DFT results

trigonal HfSSe [P3m1, No. 156]
functional: HSE06
computed bandgap energy: 1.39 eV